Simulation summary

ωB97M-V/C-PCM//B3LYP-D4 gives H$_3$PO$_4$-induced Ga–O bond scission in Ga(OH)$_2$(H$_2$O)-OSi(OH)$_3$ (a cluster representing gallium silicate) in water (3 extra explicit H2O, [etchant] = 1 M, incoming ligand coordinates to the metal first) (remark: this method missed its lab check; includes the metal's uptake of water; the metal may hold too few waters; forms with a further bridge, which can be much lower, were left out) a ΔG$_{PC}$ relative to isolated reactants (T = 25 °C) of -29.5 kJ/mol.
LC-ωPBE-D3(BJ)/SMD//B3LYP-D4 predicts that the aqueous cleavage of the Si-Si bond of SiH2(NH2)-SiH3 (a cluster model of silicon-rich nitride) by OH⁻ (3 further explicit waters, etchant at 1 mol/L, associative path) (remark: this method missed its lab check) has a ΔG$_{PC}$ relative to isolated reactants (T = 25 °C) of -83.8 kJ/mol.
r²SCAN-D4/SMD//B3LYP-D4 gives the aqueous cleavage of the Si-N bond of Si(OH)3-N(CH3)SiH3 (a cluster model of SiCN) by OH⁻ (3 further explicit waters, etchant at 1 mol/L, associative path) (remark: this method missed its lab check) a ΔG$_{PC}$ relative to isolated reactants (T = 25 °C) of -53.6 kJ/mol.
ωB97M-V/C-PCM//B3LYP-D4 predicts that the cleavage of the W–O bond by aqueous F⁻ in the WO$_2$(OH)-OWO$_2$OH cluster model of WO$_3$ (4 extra explicit H2O, [etchant] = 1 M, incoming ligand coordinates to the metal first) (remark: this method missed its lab check; includes the metal's uptake of water; the metal may hold too few waters; forms with a further bridge, which can be much lower, were left out) has a ΔG$_{PC}$ relative to isolated reactants (T = 25 °C) of -103.4 kJ/mol.
ωB97M-V/SMD//B3LYP-D4 predicts that the cleavage of the Mo–O bond by H$_3$PO$_4$ in water for the MoO$_2$(OH)-OMoO$_2$OH cluster model of MoO$_3$ (4 extra explicit H2O, [etchant] = 1 M, incoming ligand coordinates to the metal first) (remark: this method missed its lab check; includes the metal's uptake of water; the metal may hold too few waters; forms with a further bridge, which can be much lower, were left out) has a ΔG$_{PC}$ relative to isolated reactants (T = 25 °C) of -1.7 kJ/mol.
PBE0-D3(BJ)/SMD//B3LYP-D4 predicts that HF-induced Ti–O bond scission in Ti(OH)$_3$-OSi(OH)$_3$ (a cluster representing titanium silicate) in water (3 extra explicit H2O, [etchant] = 1 M, incoming ligand coordinates to the metal first) (remark: this method missed its lab check; includes the metal's uptake of water; the metal may hold too few waters; forms with a further bridge, which can be much lower, were left out) has a ΔG$_{PC}$ relative to isolated reactants (T = 25 °C) of 1.0 kJ/mol.
LC-ωPBE-D3(BJ)/SMD//B3LYP-D4 predicts that the aqueous cleavage of the Si-Ge bond of Si(OH)3-GeH3 (a cluster model of SiGe) by NH2O⁻ (3 further explicit waters, etchant at 1 mol/L, associative path) (remark: this method missed its lab check) has a ΔG$_{PC}$ relative to isolated reactants (T = 25 °C) of -96.1 kJ/mol.
LC-ωPBE-D3(BJ)/SMD//B3LYP-D4 predicts that the cleavage of the Ta–O bond by aqueous F⁻ in the TaO(OH)$_2$-OTaO(OH)$_2$ cluster model of Ta$_2$O$_5$ (4 extra explicit H2O, [etchant] = 1 M, incoming ligand coordinates to the metal first) (remark: this method missed its lab check; includes the metal's uptake of water; the metal may hold too few waters; forms with a further bridge, which can be much lower, were left out) has a ΔG$_{PC}$ relative to isolated reactants (T = 25 °C) of -102.0 kJ/mol.
ωB97M-V/SMD//B3LYP-D4 predicts that aqueous-phase Ge-O bond scission by H$_3$PO$_4$ in the SiGe oxide model cluster Ge(OH)$_3$-OSiH$_3$ (6 extra explicit H2O, [etchant] = 1 M, associative pathway) (remark: this method missed its lab check) has a ΔG$_{PC}$ relative to isolated reactants (T = 25 °C) of 32.5 kJ/mol.
LC-ωPBE-D3(BJ)/SMD//B3LYP-D4 predicts that aqueous H$_3$PO$_4$ etching of the Si–O bond in Si(C(CH$_3$)$_3$)(OH)$_2$-OSiH$_3$, a cluster model of a low-κ film or silane monolayer (3 extra explicit H2O, [etchant] = 1 M, associative pathway) (remark: this method missed its lab check) has a ΔG$_{PC}$ relative to isolated reactants (T = 25 °C) of 25.7 kJ/mol.
PBE0-D3(BJ)/SMD//B3LYP-D4 gives the aqueous cleavage of the In-O bond of In(OH)$_2$(H$_2$O)-OSi(OH)$_3$ (a cluster model of a silicate of In) by acid hydrolysis with H$_3$O⁺ (hydrolysis reaction, 3 additional explicit waters, etchant concentration 1 mol/L) (remark: this method missed its lab check; includes the metal's uptake of water; the metal may hold too few waters; forms with a further bridge, which can be much lower, were left out) a ΔG$_{PC}$ relative to isolated reactants (T = 25 °C) of -37.7 kJ/mol.
LC-ωPBE-D3(BJ)/SMD//B3LYP-D4 gives the aqueous cleavage of the B-N bond of B(NH2)2-NHB(NH2)2 (a cluster model of boron nitride) by F⁻ (3 further explicit waters, etchant at 1 mol/L, associative path) (remark: this method missed its lab check) a ΔG$_{PC}$ relative to isolated reactants (T = 25 °C) of 52.7 kJ/mol.
ωB97M-V/SMD//B3LYP-D4 predicts that Si–O scission in SiO$_2$ by F⁻(aq) with NH$_4$⁺(aq) (cluster model: Si(OSiH$_3$)(OH)$_2$-OH) (3 extra explicit H2O, [preassociated etchant] = 1 M, associative mechanism) (remark: this method missed its lab check) has a ΔG$_{PC}$ relative to isolated reactants (T = 25 °C) of 18.8 kJ/mol.
LC-ωPBE-D3(BJ)/SMD//B3LYP-D4 predicts that the wet-etch step in which aqueous HF$_2$⁻ breaks the In-O bond of In(OH)$_2$(H$_2$O)-OGa(OH)$_2$(H$_2$O) (cluster model of an IGZO- or ITO-type oxide of In, Ga, Zn or Sn) (3 extra explicit H2O, [etchant] = 1 M, incoming ligand coordinates to the metal first) (remark: this method missed its lab check; includes the metal's uptake of water; the metal may hold too few waters; forms with a further bridge, which can be much lower, were left out) has a ΔG$_{PC}$ relative to isolated reactants (T = 25 °C) of -50.8 kJ/mol.
r²SCAN-D4/SMD//B3LYP-D4 gives the aqueous cleavage of the Sn-O bond of Sn(OH)3-OZn(OH)(H2O)2 (a cluster model of an oxide of In, Ga, Zn or Sn, such as IGZO or ITO) by water (hydrolysis in pure water, 3 additional explicit water molecules) (remark: this method missed its lab check; includes the metal's uptake of water; the metal may hold too few waters; forms with a further bridge, which can be much lower, were left out) a ΔG$_{PC}$ relative to isolated reactants (T = 25 °C) of -83.9 kJ/mol.
ωB97M-V/C-PCM//B3LYP-D4 gives the aqueous cleavage of the Si-O bond of SiF3-OZr(OH)3 (a cluster model of a silicate of Zr) by water (helped by H3PO4) (3 further explicit waters, etchant at 1 mol/L, associative path) (remark: this method missed its lab check; includes the metal's uptake of water; the metal may hold too few waters; forms with a further bridge, which can be much lower, were left out) a ΔG$_{PC}$ relative to isolated reactants (T = 25 °C) of -41.6 kJ/mol.